GeI4 adsorbate on the clean (111) surface of copper, coverage 1.14 per nm², reacted: split into GeI (on Cu) and 3 × I (on Cu), 3 Ge-I bonds opened | r2SCAN+rVV10 | E_c^nl contribution to E_ads: -1.15 eV